Relaxed structures from a DFT study of interstitial Li at the intrinsic stacking fault on (111) in ZnS (F-43m)

They can include metastable forms and reference structures, such as a clean host or a free molecule. Learned potentials proposed many of the starting structures, and made any amorphous part.

A guest at one site (LiS96Zn96, charge +1), relaxed in r2SCAN:
193
Lattice="11.4345 -6.6017 0 0 13.2034 0 0 0 24.9151" pbc="T T T"
Zn 5.725 -3.306 -0.002
Zn 9.528 -3.297 -0.002
Zn -0.001 0 0
Zn 3.814 -0.002 -0.002
Zn 1.905 3.305 -0.002
Zn 5.708 3.296 -0.002
Zn 9.525 3.299 -0.002
Zn -0.001 6.611 -0.002
Zn 7.619 6.6 -0.002
Zn 1.908 9.9 -0.002
S 5.718 -3.301 2.328
S 9.527 -3.299 2.329
S -0.001 0 2.332
S 3.812 0 2.329
S 7.622 0 2.323
S 1.906 3.302 2.329
S 5.715 3.3 2.328
S 9.527 3.3 2.329
S -0.001 6.603 2.328
S 3.811 6.602 2.323
S 7.621 6.602 2.329
S 1.906 9.901 2.33
Zn 7.622 -4.401 3.096
Zn 1.907 -1.101 3.096
Zn 5.718 -1.1 3.097
Zn 9.527 -1.099 3.097
Zn -0.001 2.202 3.096
Zn 3.811 2.201 3.096
Zn 7.621 2.199 3.097
Zn 1.906 5.503 3.097
Zn 5.715 5.501 3.097
Zn 9.527 5.501 3.096
Zn -0.001 8.802 3.096
Zn 3.812 8.801 3.097
S 7.616 -4.397 5.432
S 1.906 -1.1 5.434
S 5.717 -1.099 5.434
S 9.527 -1.101 5.434
S -0.001 2.202 5.434
S 3.817 2.204 5.432
S 7.624 2.2 5.434
S 1.906 5.501 5.434
S 5.717 5.503 5.434
S 9.528 5.501 5.434
S -0.001 8.795 5.432
S 3.81 8.802 5.434
Zn 9.52 -5.497 6.182
Zn 3.813 -2.201 6.197
Zn 7.621 -2.198 6.201
Zn 1.913 1.105 6.182
Zn 5.72 1.101 6.201
Zn 9.527 1.098 6.201
Zn 0 4.404 6.197
Zn 3.813 4.404 6.201
Zn 7.621 4.4 6.197
Zn 1.907 7.7 6.201
Zn 5.714 7.702 6.201
Zn 0 10.994 6.182
S 9.512 -5.492 8.528
S 3.815 -2.203 8.54
S 7.619 -2.197 8.542
S 1.922 1.11 8.528
S 5.721 1.102 8.542
S 9.527 1.096 8.542
S -0.001 4.406 8.54
S 3.814 4.404 8.542
S 7.619 4.399 8.54
S 1.906 7.698 8.542
S 5.712 7.704 8.542
S 0 10.984 8.528
Zn -0.001 0 9.166
Zn 5.72 -3.302 9.317
Zn 9.527 -3.288 9.302
Zn 3.822 -0.005 9.302
Zn 7.622 0 9.32
Zn 1.906 3.314 9.302
Zn 5.714 3.3 9.317
Zn 9.518 3.294 9.301
Zn 0 6.605 9.317
Zn 3.811 6.602 9.32
Zn 7.611 6.597 9.301
Zn 1.915 9.896 9.302
S -0.001 0 11.55
S 5.72 -3.303 11.662
S 9.526 -3.276 11.655
S 3.833 -0.01 11.655
S 7.622 0 11.666
S 1.908 3.325 11.655
S 5.714 3.299 11.663
S 9.508 3.287 11.655
S -0.001 6.605 11.663
S 3.811 6.602 11.666
S 7.601 6.592 11.655
S 1.925 9.889 11.655
Zn 9.457 -5.46 12.357
Zn 1.976 1.141 12.358
Zn 0 10.92 12.358
Zn 3.823 -2.207 12.452
Zn 7.609 -2.191 12.455
Zn 5.731 1.107 12.455
Zn 9.527 1.086 12.455
Zn 0 4.415 12.452
Zn 3.824 4.41 12.455
Zn 7.61 4.394 12.452
Zn 1.906 7.687 12.455
Zn 5.703 7.708 12.455
Li -0.001 0 13.723
S 9.586 -5.535 14.798
S 3.819 -2.206 14.784
S 7.632 -2.208 14.791
S 1.847 1.067 14.798
S 5.704 1.096 14.79
S 9.53 1.113 14.791
S -0.001 4.41 14.784
S 3.801 4.393 14.791
S 7.614 4.396 14.785
S 1.903 7.714 14.79
S 5.728 7.697 14.791
S -0.001 11.069 14.798
Zn 5.727 -3.307 15.58
Zn 9.542 -3.293 15.574
Zn 3.811 -0.017 15.574
Zn 7.622 0 15.574
Zn 1.89 3.309 15.574
Zn 5.707 3.295 15.58
Zn 9.514 3.309 15.574
Zn -0.001 6.613 15.58
Zn 3.811 6.601 15.574
Zn 7.622 6.585 15.574
Zn 1.919 9.91 15.574
Zn -0.001 0 15.985
S 5.718 -3.302 17.905
S 9.53 -3.304 17.902
S 3.807 0 17.903
S 7.622 0 17.9
S 1.903 3.297 17.903
S 5.715 3.3 17.905
S 9.53 3.304 17.903
S -0.001 6.603 17.905
S 3.811 6.601 17.9
S 7.626 6.602 17.903
S 1.903 9.905 17.902
S 11.433 -6.602 18.177
Zn 7.62 -4.4 18.696
Zn 5.721 -1.101 18.689
Zn 9.526 -1.096 18.689
Zn 3.812 2.201 18.696
Zn 7.619 2.197 18.689
Zn 1.906 5.506 18.689
Zn 5.712 5.5 18.689
Zn -0.001 8.8 18.696
Zn 3.814 8.798 18.689
Zn 1.971 -1.139 18.767
Zn -0.001 2.276 18.767
Zn 9.461 5.463 18.767
S 7.623 -4.402 21.02
S 5.719 -1.102 21.016
S 9.528 -1.098 21.016
S 3.809 2.2 21.019
S 7.62 2.199 21.016
S 1.904 5.504 21.016
S 5.714 5.499 21.016
S -0.001 8.803 21.02
S 3.813 8.801 21.016
S 1.921 -1.11 21.074
S -0.001 2.219 21.074
S 9.512 5.492 21.075
Zn 9.521 -5.497 21.822
Zn 3.832 -2.213 21.826
Zn 7.625 -2.199 21.8
Zn 1.912 1.104 21.822
Zn 5.716 1.097 21.8
Zn 9.525 1.102 21.8
Zn -0.001 4.426 21.826
Zn 3.808 4.402 21.8
Zn 7.601 4.388 21.826
Zn 1.908 7.704 21.8
Zn 5.717 7.699 21.8
Zn -0.001 10.994 21.822
S 9.526 -5.5 24.146
S 3.819 -2.205 24.147
S 7.624 -2.201 24.129
S 1.907 1.101 24.146
S 5.716 1.099 24.129
S 9.527 1.102 24.129
S -0.001 4.41 24.147
S 3.809 4.401 24.129
S 7.614 4.397 24.147
S 1.906 7.704 24.129
S 5.717 7.7 24.129
S -0.001 11 24.146
Zn 7.622 0 24.906
Zn 3.811 6.602 24.906

A guest at one site (LiS96Zn96, charge +1), relaxed in r2SCAN:
193
Lattice="11.4345 -6.6017 0 0 13.2034 0 0 0 24.9151" pbc="T T T"
Zn 9.515 -3.3 0.002
Zn 7.667 -0.026 0.014
Zn 11.426 0.01 0.002
Zn 9.541 3.302 0.002
Zn 7.63 6.612 0.002
Zn 11.39 6.576 0.014
Zn 3.811 6.653 0.014
Zn 1.9 9.89 0.002
Zn 5.722 9.89 0.002
Zn 3.811 -0.085 0.053
Zn 1.831 3.343 0.053
Zn 5.79 3.343 0.053
S 9.525 -3.299 2.325
S 0.004 0.002 2.328
S 3.811 -0.005 2.348
S 7.618 0.002 2.328
S 11.43 0.001 2.325
S 1.901 3.303 2.348
S 5.721 3.303 2.348
S 9.531 3.303 2.325
S 3.811 6.596 2.327
S 7.626 6.603 2.325
S 1.905 9.898 2.325
S 5.716 9.898 2.325
Zn 7.622 -4.401 3.117
Zn 11.42 -4.401 3.123
Zn 5.724 -1.113 3.123
Zn 9.528 -1.101 3.116
Zn 3.811 2.2 3.123
Zn 7.636 2.2 3.123
Zn 1.898 5.513 3.123
Zn 5.724 5.513 3.124
Zn 9.528 5.501 3.116
Zn -0.001 8.802 3.117
Zn 3.811 8.802 3.116
Zn 1.898 12.091 3.123
S 7.622 -4.401 5.44
S 11.432 -4.402 5.443
S 5.718 -1.102 5.443
S 9.527 -1.1 5.439
S 3.811 2.2 5.443
S 7.624 2.2 5.443
S 1.905 5.503 5.443
S 5.717 5.503 5.443
S 9.529 5.502 5.439
S -0.001 8.802 5.44
S 3.811 8.801 5.439
S 1.904 12.102 5.443
Zn 7.624 -2.202 6.225
Zn 11.432 -2.2 6.224
Zn 1.904 1.099 6.225
Zn 5.718 1.099 6.224
Zn 9.53 1.099 6.225
Zn 3.811 4.402 6.224
Zn 7.624 4.402 6.224
Zn 11.432 4.399 6.225
Zn 1.905 7.704 6.225
Zn 5.717 7.704 6.225
Zn 9.526 7.701 6.225
Zn 3.811 11.001 6.224
S 9.528 -5.502 8.551
S 3.811 -2.201 8.55
S 7.623 -2.201 8.551
S 1.905 1.1 8.551
S 5.717 1.1 8.551
S 9.529 1.1 8.551
S -0.001 4.401 8.55
S 3.811 4.401 8.551
S 7.623 4.401 8.55
S 1.905 7.702 8.551
S 5.717 7.702 8.551
S -0.001 11.002 8.551
Zn 5.717 -3.301 9.332
Zn 9.529 -3.301 9.332
Zn -0.001 -0.001 9.332
Zn 3.811 -0.001 9.332
Zn 7.623 -0.001 9.332
Zn 1.905 3.3 9.333
Zn 5.717 3.3 9.332
Zn 9.528 3.3 9.332
Zn 0 6.601 9.332
Zn 3.811 6.601 9.332
Zn 7.622 6.601 9.332
Zn 1.905 9.902 9.332
S 5.717 -3.301 11.668
S 9.529 -3.301 11.668
S 0 0 11.668
S 3.811 0 11.669
S 7.622 0 11.668
S 1.905 3.3 11.669
S 5.717 3.3 11.669
S 9.528 3.301 11.668
S -0.001 6.601 11.668
S 3.811 6.601 11.668
S 7.623 6.601 11.668
S 1.906 9.902 11.668
Zn 9.528 -5.502 12.444
Zn 3.811 -2.201 12.446
Zn 7.622 -2.201 12.444
Zn 1.906 1.1 12.446
Zn 5.717 1.1 12.446
Zn 9.528 1.1 12.444
Zn 0 4.401 12.446
Zn 3.811 4.4 12.446
Zn 7.622 4.401 12.445
Zn 1.905 7.701 12.444
Zn 5.717 7.701 12.444
Zn 0 11.002 12.444
S 9.529 -5.501 14.785
S 3.811 -2.201 14.787
S 7.622 -2.201 14.785
S 1.906 1.1 14.788
S 5.716 1.1 14.788
S 9.528 1.101 14.785
S -0.001 4.401 14.787
S 3.811 4.4 14.788
S 7.623 4.401 14.787
S 1.905 7.701 14.785
S 5.717 7.701 14.785
S 0 11.003 14.785
Zn 9.527 -3.301 15.551
Zn 3.811 -0.002 15.551
Zn 7.624 -0.001 15.552
Zn 11.433 0.001 15.551
Zn 1.904 3.301 15.551
Zn 5.718 3.301 15.551
Zn 9.53 3.301 15.551
Zn 3.811 6.603 15.552
Zn 7.624 6.603 15.551
Zn 11.433 6.601 15.552
Zn 1.905 9.901 15.551
Zn 5.717 9.901 15.551
S 9.525 -3.299 17.892
S 3.811 -0.005 17.899
S 7.623 -0.001 17.894
S 11.43 0.002 17.892
S 1.901 3.303 17.899
S 5.721 3.303 17.899
S 9.532 3.303 17.892
S 3.811 6.602 17.894
S 7.626 6.603 17.892
S 11.433 6.601 17.894
S 1.905 9.898 17.892
S 5.716 9.898 17.892
Zn 3.811 2.2 18.608
Zn 7.622 -4.401 18.662
Zn 11.424 -4.403 18.65
Zn 5.723 -1.108 18.651
Zn 9.529 -1.101 18.662
Zn 7.632 2.199 18.65
Zn 1.902 5.51 18.651
Zn 5.72 5.511 18.651
Zn 9.528 5.501 18.662
Zn -0.001 8.802 18.662
Zn 3.811 8.803 18.662
Zn 1.899 12.095 18.651
S 7.622 -4.401 21.005
S 11.414 -4.393 20.998
S 5.72 -1.122 20.998
S 9.527 -1.1 21.005
S 3.811 2.2 21.011
S 7.642 2.208 20.998
S 1.888 5.514 20.998
S 5.734 5.514 20.998
S 9.53 5.502 21.005
S 0 8.802 21.005
S 3.811 8.8 21.005
S 1.902 12.081 20.998
Zn 1.832 1.058 21.726
Zn 5.79 1.058 21.726
Zn 3.811 4.485 21.726
Zn 7.634 -2.209 21.782
Zn 11.426 -2.196 21.782
Zn 9.541 1.095 21.782
Zn 7.63 4.405 21.782
Zn 11.423 4.392 21.783
Zn 1.904 7.715 21.782
Zn 5.718 7.715 21.782
Zn 9.516 7.696 21.782
Zn 3.811 10.994 21.782
Li 3.811 2.2 23.344
S 9.532 -5.494 24.119
S 7.614 -2.202 24.119
S 11.412 -2.188 24.118
S 1.906 1.101 24.123
S 5.715 1.101 24.123
S 9.525 1.107 24.119
S 3.811 4.399 24.123
S 7.644 4.414 24.118
S 1.9 7.695 24.119
S 5.722 7.695 24.119
S 0.008 11.002 24.119
S 3.811 10.977 24.118

A guest at one site (LiS96Zn96, charge +1), relaxed in r2SCAN:
193
Lattice="11.4345 -6.6017 0 0 13.2034 0 0 0 24.9151" pbc="T T T"
Zn 5.719 -3.302 0.002
Zn 7.622 0 0.002
Zn 5.713 3.299 0.002
Zn -0.001 6.606 0.001
Zn 3.811 6.602 0.002
Zn -0.001 0.001 0.189
S 5.714 -3.3 2.325
S 9.526 -3.305 2.318
S 3.807 0.004 2.318
S 7.622 0 2.325
S 1.906 3.297 2.318
S 5.718 3.302 2.325
S 9.532 3.302 2.318
S -0.001 6.6 2.325
S 3.81 6.602 2.325
S 7.625 6.605 2.318
S 1.9 9.904 2.318
S -0.001 0 2.432
Zn 7.618 -4.399 3.113
Zn 1.938 -1.119 3.141
Zn 5.716 -1.099 3.109
Zn 9.527 -1.1 3.109
Zn -0.001 2.239 3.141
Zn 3.814 2.203 3.113
Zn 7.623 2.2 3.109
Zn 1.906 5.501 3.109
Zn 5.716 5.503 3.109
Zn 9.495 5.483 3.141
Zn -0.001 8.798 3.113
Zn 3.81 8.802 3.109
S 7.622 -4.401 5.437
S 5.716 -1.1 5.435
S 9.528 -1.101 5.435
S 3.811 2.201 5.437
S 7.623 2.201 5.435
S 1.905 5.501 5.435
S 5.717 5.502 5.435
S -0.001 8.802 5.437
S 3.81 8.803 5.435
S 1.911 -1.103 5.457
S -0.001 2.208 5.457
S 9.522 5.498 5.457
Zn 9.524 -5.499 6.226
Zn 3.819 -2.205 6.229
Zn 7.622 -2.199 6.218
Zn 1.909 1.103 6.226
Zn 5.718 1.1 6.218
Zn 9.527 1.1 6.218
Zn -0.001 4.411 6.229
Zn 3.811 4.403 6.219
Zn 7.614 4.397 6.229
Zn 1.906 7.701 6.218
Zn 5.715 7.702 6.218
Zn -0.001 10.999 6.226
S 7.622 -2.2 8.548
S 5.717 1.1 8.548
S 9.528 1.1 8.548
S 3.811 4.402 8.548
S 1.905 7.702 8.548
S 5.716 7.702 8.548
S 9.527 -5.501 8.553
S 3.813 -2.202 8.555
S 1.906 1.101 8.553
S -0.001 4.405 8.555
S 7.619 4.4 8.555
S -0.001 11.002 8.553
Zn 5.719 -3.302 9.334
Zn 9.527 -3.299 9.331
Zn -0.001 0 9.332
Zn 3.812 0 9.331
Zn 7.622 0 9.331
Zn 1.906 3.303 9.331
Zn 5.713 3.299 9.334
Zn 9.527 3.3 9.331
Zn -0.001 6.606 9.334
Zn 3.811 6.602 9.331
Zn 7.62 6.602 9.331
Zn 1.906 9.901 9.331
S 5.718 -3.301 11.671
S 9.527 -3.3 11.669
S -0.001 0 11.67
S 3.811 0.001 11.669
S 7.622 0 11.669
S 1.906 3.301 11.668
S 5.715 3.301 11.671
S 9.528 3.301 11.669
S -0.001 6.604 11.671
S 3.811 6.602 11.669
S 7.622 6.603 11.668
S 1.904 9.902 11.668
Zn 9.527 -5.501 12.445
Zn 3.81 -2.2 12.442
Zn 7.623 -2.2 12.447
Zn 1.905 1.101 12.445
Zn 5.716 1.099 12.447
Zn 9.527 1.101 12.448
Zn -0.001 4.401 12.442
Zn 3.81 4.402 12.447
Zn 7.623 4.402 12.442
Zn 1.906 7.703 12.447
Zn 5.716 7.701 12.447
Zn -0.001 11.003 12.445
S 9.528 -5.501 14.788
S 3.808 -2.198 14.784
S 7.624 -2.2 14.791
S 1.905 1.101 14.788
S 5.715 1.099 14.79
S 9.527 1.103 14.791
S -0.001 4.398 14.784
S 3.809 4.401 14.791
S 7.625 4.403 14.784
S 1.906 7.704 14.791
S 5.718 7.701 14.79
S -0.001 11.003 14.788
Zn 5.713 -3.298 15.546
Zn -0.001 0.001 15.548
Zn 5.72 3.303 15.546
Zn -0.001 6.598 15.546
Zn 9.53 -3.301 15.555
Zn 3.809 -0.001 15.556
Zn 7.622 0.001 15.557
Zn 1.902 3.301 15.556
Zn 9.527 3.304 15.555
Zn 3.811 6.602 15.557
Zn 7.624 6.6 15.555
Zn 1.905 9.906 15.555
S 5.702 -3.292 17.887
S 9.532 -3.305 17.903
S -0.001 0.001 17.896
S 3.805 -0.001 17.903
S 7.622 0.001 17.901
S 1.901 3.297 17.903
S 5.731 3.31 17.887
S 9.53 3.307 17.902
S -0.001 6.586 17.887
S 3.811 6.602 17.901
S 7.628 6.601 17.903
S 1.903 9.909 17.903
Zn 7.608 -4.392 18.622
Zn 3.825 2.21 18.622
Zn -0.001 8.786 18.622
Zn 1.898 -1.095 18.665
Zn 5.716 -1.096 18.665
Zn 9.525 -1.102 18.665
Zn -0.001 2.193 18.665
Zn 7.626 2.2 18.665
Zn 1.908 5.5 18.665
Zn 5.717 5.506 18.665
Zn 9.535 5.506 18.665
Zn 3.807 8.801 18.665
S 7.535 -4.351 20.972
S 1.871 -1.08 21.036
S 5.696 -1.085 21.008
S 9.526 -1.125 21.008
S -0.001 2.162 21.036
S 7.645 2.212 21.008
S 3.897 2.251 20.972
S 1.907 5.476 21.008
S 5.737 5.517 21.008
S 9.562 5.522 21.036
S -0.001 8.703 20.972
S 3.787 8.813 21.008
Zn 9.368 -5.408 21.726
Zn 2.065 1.193 21.726
Zn -0.001 10.819 21.726
Zn 3.805 -2.197 21.801
Zn 7.6 -2.164 21.8
Zn 5.759 1.102 21.8
Zn 9.508 1.063 21.8
Zn -0.001 4.395 21.801
Zn 3.834 4.438 21.8
Zn 7.628 4.405 21.801
Zn 1.925 7.665 21.8
Zn 5.674 7.704 21.8
Li -0.001 0 22.572
S 9.558 -5.518 24.1
S 3.812 -2.201 24.126
S 7.624 -2.204 24.126
S 1.875 1.083 24.1
S 5.712 1.101 24.126
S 9.53 1.104 24.126
S -0.001 4.403 24.126
S 3.808 4.398 24.126
S 7.62 4.401 24.126
S 1.903 7.706 24.126
S 5.72 7.702 24.126
S -0.001 11.038 24.1
Zn 9.534 -3.294 24.909
Zn 3.813 -0.008 24.908
Zn 1.899 3.308 24.909
Zn 9.52 3.303 24.908
Zn 7.62 6.594 24.908
Zn 1.913 9.905 24.908

A guest at one site (LiS96Zn96, charge +1), relaxed in r2SCAN:
193
Lattice="11.4345 -6.6017 0 0 13.2034 0 0 0 24.9151" pbc="T T T"
S 5.717 -3.299 2.325
S 9.53 -3.302 2.325
S 0.001 0.001 2.32
S 3.811 0.001 2.325
S 7.62 0.001 2.32
S 1.906 3.301 2.325
S 5.716 3.301 2.325
S 9.527 3.299 2.325
S 0.002 6.601 2.325
S 3.811 6.599 2.32
S 7.62 6.601 2.325
S 1.905 9.905 2.325
Zn 7.622 -4.401 3.091
Zn 1.905 -1.098 3.091
Zn 5.717 -1.098 3.091
Zn 9.526 -1.099 3.082
Zn 0.001 2.199 3.091
Zn 3.811 2.201 3.089
Zn 7.621 2.199 3.091
Zn 1.908 5.501 3.091
Zn 5.714 5.501 3.091
Zn 9.531 5.503 3.082
Zn -0.001 8.802 3.091
Zn 3.811 8.8 3.082
S 7.622 -4.401 5.434
S 1.906 -1.095 5.438
S 5.716 -1.095 5.438
S 9.517 -1.094 5.423
S 0.005 2.199 5.438
S 3.811 2.201 5.438
S 7.617 2.199 5.438
S 1.909 5.498 5.438
S 5.713 5.498 5.438
S 9.539 5.508 5.423
S -0.001 8.802 5.434
S 3.811 8.79 5.423
Zn 9.528 -5.499 6.198
Zn 7.62 -2.202 6.198
Zn 11.422 -2.194 6.165
Zn 1.91 1.103 6.204
Zn 5.712 1.103 6.204
Zn 9.528 1.103 6.198
Zn 3.811 4.395 6.204
Zn 7.634 4.408 6.165
Zn 1.903 7.701 6.198
Zn 5.719 7.701 6.199
Zn 0.002 11.002 6.198
Zn 3.811 10.989 6.165
S 9.543 -5.492 8.542
S 7.607 -2.192 8.542
S 11.369 -2.163 8.514
S 9.513 1.11 8.542
S 7.687 4.438 8.514
S 1.904 7.684 8.542
S 5.718 7.684 8.542
S 3.811 10.928 8.514
S 0.015 11.011 8.542
S 1.93 1.115 8.573
S 5.692 1.115 8.573
S 3.811 4.372 8.573
Zn 9.497 -3.301 9.329
Zn 3.811 -0.137 9.258
Zn 0.002 0.002 9.332
Zn 7.619 0.002 9.332
Zn 11.419 0.027 9.329
Zn 9.56 3.3 9.329
Zn 1.786 3.369 9.258
Zn 5.836 3.37 9.258
Zn 3.811 6.598 9.333
Zn 7.638 6.629 9.329
Zn 1.889 9.876 9.329
Zn 5.733 9.876 9.329
Li 3.811 2.201 10.549
S 3.811 0.014 11.649
S 1.917 3.294 11.649
S 5.705 3.294 11.649
S 5.721 -3.295 11.664
S 9.531 -3.308 11.664
S 7.638 -0.009 11.668
S 9.525 3.294 11.664
S 0.007 6.603 11.664
S 3.811 6.619 11.668
S 7.615 6.603 11.664
S 11.419 6.593 11.668
S 1.901 9.908 11.664
Zn 7.629 -2.208 12.468
Zn 11.404 -2.183 12.467
Zn 1.853 1.07 12.501
Zn 5.769 1.07 12.501
Zn 9.538 1.098 12.468
Zn 7.653 4.418 12.467
Zn 11.427 4.394 12.468
Zn 3.811 4.461 12.501
Zn 1.903 7.711 12.468
Zn 5.719 7.711 12.468
Zn 9.519 7.699 12.468
Zn 3.811 10.968 12.467
S 3.811 -2.197 14.787
S 7.624 -2.201 14.794
S 1.903 1.099 14.805
S 5.719 1.099 14.805
S 9.53 1.099 14.794
S 0.002 4.399 14.787
S 3.811 4.403 14.805
S 7.62 4.399 14.787
S 11.432 4.4 14.794
S 1.906 7.704 14.794
S 5.716 7.704 14.794
S 9.527 7.701 14.794
Zn 5.719 -3.3 15.582
Zn 9.528 -3.303 15.582
Zn 3.811 -0.005 15.589
Zn 7.632 -0.006 15.589
Zn 1.901 3.303 15.589
Zn 5.721 3.303 15.589
Zn 9.528 3.298 15.582
Zn 0.002 6.603 15.582
Zn 3.811 6.613 15.589
Zn 7.62 6.603 15.582
Zn 11.424 6.596 15.589
Zn 1.903 9.904 15.582
S 5.716 -3.3 17.905
S 9.529 -3.301 17.905
S 3.811 -0.001 17.909
S 7.623 -0.001 17.91
S 1.904 3.301 17.909
S 5.717 3.301 17.909
S 9.527 3.301 17.905
S 0 6.601 17.905
S 3.811 6.602 17.91
S 7.622 6.601 17.905
S 11.433 6.601 17.91
S 1.906 9.903 17.905
Zn 7.622 -4.401 18.687
Zn 11.432 -4.401 18.692
Zn 5.718 -1.102 18.692
Zn 9.53 -1.101 18.691
Zn 3.811 2.2 18.69
Zn 7.624 2.2 18.692
Zn 1.904 5.503 18.692
Zn 5.717 5.503 18.692
Zn 9.527 5.5 18.691
Zn -0.001 8.802 18.687
Zn 3.811 8.804 18.691
Zn 1.904 12.102 18.692
S 7.622 -4.401 21.016
S 1.905 -1.101 21.019
S 5.717 -1.101 21.019
S 9.529 -1.101 21.019
S -0.001 2.201 21.019
S 3.811 2.2 21.017
S 7.623 2.201 21.019
S 1.905 5.502 21.019
S 5.717 5.502 21.019
S 9.528 5.501 21.019
S -0.001 8.802 21.016
S 3.811 8.803 21.019
Zn 9.527 -5.502 21.795
Zn 3.811 -2.2 21.797
Zn 7.623 -2.201 21.795
Zn 1.905 1.1 21.795
Zn 5.717 1.1 21.795
Zn 9.529 1.1 21.795
Zn 0 4.401 21.797
Zn 3.811 4.401 21.795
Zn 7.622 4.401 21.797
Zn 1.905 7.703 21.795
Zn 5.717 7.703 21.795
Zn -0.001 11.002 21.795
S 3.811 -2.2 24.13
S 7.623 -2.201 24.129
S 1.906 1.101 24.128
S 5.716 1.101 24.128
S 9.529 1.1 24.129
S 0 4.401 24.13
S 3.811 4.4 24.128
S 7.622 4.401 24.13
S 11.433 4.401 24.129
S 1.905 7.703 24.129
S 5.717 7.703 24.129
S 9.527 7.701 24.129
Zn 5.717 -3.3 24.901
Zn 9.529 -3.302 24.901
Zn 0 0 24.896
Zn 3.811 0 24.901
Zn 7.622 0 24.896
Zn 1.905 3.301 24.901
Zn 5.716 3.301 24.901
Zn 9.528 3.3 24.901
Zn 0.001 6.602 24.901
Zn 3.811 6.601 24.896
Zn 7.621 6.602 24.901
Zn 1.905 9.904 24.901
